According to revPBE, InO$_{3}$Ti in #161 has a DOS within ~0.4 eV of E$_{F}$ of 0.430 states/eV per atom.

At the rVV10 level, a sheet of C in R-3m (3 layers) (remark: doubtful: the cell's symmetry or starting geometry may have kept it from a lower structure) shows a separation of the outermost nuclei along the surface normal of 6.990 Å and an average spacing between neighboring layers of 3.495 Å.

According to LDA, Se incorporated on the Te sublattice (Se$_{Te}$) in S$_{2}$Te$_{2}$VW in #187 (1 in 8) (remark: doubtful: it includes the strain energy of another functional's geometry) has a ΔE$_{sub}$ of -1.02 eV.

At the PBE+D3(BJ) level, rock-salt tin monoarsenide in #225 shows a DOS within ~0.4 eV of E$_{F}$ of 0.356 states/eV per atom, a G$_{VRH}$ of 39.15 GPa, a Young's modulus (Voigt–Reuss–Hill average) of 99.01 GPa, an elastic stiffness c11 of 164.1 GPa, an elastic stiffness c12 of 23.15 GPa and an elastic stiffness c44 of 25.83 GPa.

At the PBEsol level, the (010) surface of ditantalum pentoxide (Ta$_{2}$O$_{5}$) in #65 (6.6 Å film) shows an electron affinity χ of 3.85 eV. Experimentally, Ta2O5 (phase not stated) has an electron affinity of 3.3 eV.

At the PBE level, In3Ga2AlN6 in Cm shows a calculated width of the largest electronic gap close to E$_{F}$ of 0.717 eV and a calculated E$_{gap}$ (HOMO-LUMO) of 0.717 eV.

At the PET-OMAD-S+D3(BJ) (machine-learned potential) level, an ordered AlP$_{0.5}$As$_{0.5}$(11$\bar{2}$0) slab in #160 (7.9 Å film) shows a specific surface energy of 1.15 J/m².

At the PBE level, TaNb2 in Fmmm shows a DOS within ~0.2 eV of E$_{F}$ of 1.458 states/eV per atom and a Fermi velocity averaged over the Fermi surface of 4.645 10⁵ m/s.

At the PBEsol level, an ordered Sc$_{0.5}$Ga$_{0.5}$N(11$\bar{2}$0) slab in #156 (10.1 Å film) shows a specific surface energy of 1.43 J/m².

According to PET-OMAD-S (machine-learned potential), N$_{6}$Nb$_{2}$Ta$_{3}$V in #150 has a G$_{VRH}$ of 164.3 GPa, a Young's modulus (Voigt–Reuss–Hill average) of 413.6 GPa, an elastic stiffness c11 of 465.0 GPa, an elastic stiffness c12 of 211.5 GPa, an elastic stiffness c13 of 154.9 GPa and an elastic stiffness c33 of 605.4 GPa.

At the mBJ level, Al$_{2}$LaO$_{12}$Y$_{5}$ in #8 (remark: doubtful) shows a reciprocal of the direction-averaged inverse hole effective mass of 2.268 m_0.

At the r²SCAN+D3(BJ) level, the (100) surface of Ga5P2As3 in Imm2 (7.9 Å film) shows an electron affinity χ of 4.03 eV.